rhombohedral Eu1 F6 Nb1 in R-3m, no. 166 was studied in DFT-r2SCAN, where its E_VBM − E_VBM(opposite spin) equals 6.11 eV and its fully spin-polarised energy range at the bottom of the conduction band equals 0.81 eV.
monoclinic Ag4 In2 Y3 in C2/m, no. 12 was studied in DFT-r2SCAN, where its hyperbolic bandwidth equals 0.00 eV and its average interband ε₂ between 800 and 2500 nm equals 40.
Within DFT-r2SCAN, CaCu2Al5 in Immm is found to have an absorptive part of the interband relative permittivity at 3 eV of 21 and an absorptive part of the interband relative permittivity at 5 eV of 4.1.
cubic Al16 Ir7 Mg6 in Fm-3m, no. 225 was studied in DFT-r2SCAN, where its volume per atom equals 15.9 Å³ per atom.
Within DFT-r2SCAN, monoclinic Ir3 Mg6 Zn1 in C2/m, no. 12 is found to have an average interband ε₂ between 800 and 2500 nm of 30.
RbAgFeCl5 in C2/c was studied in r²SCAN+U+rVV10, where its hole effective mass along [001] equals 1.1 m0, its hole effective mass along the b axis equals 14 m0 and its mh* normal to the bc plane equals 26 m0.
tetragonal Os4 Ta1 Ti5 in P4/mmm, no. 123 was studied in DFT-r2SCAN, where its mean Ti Bader volume equals 9.1 Å3, its mean Ta Bader volume equals 21.8 Å3 and its mean Os Bader volume equals 21.1 Å3.
monoclinic Ag4 Ba3 Sn2 in C2/m, no. 12 was studied in DFT-r2SCAN, where its electronic DOS at the Fermi energy equals 0.48 per eV per atom.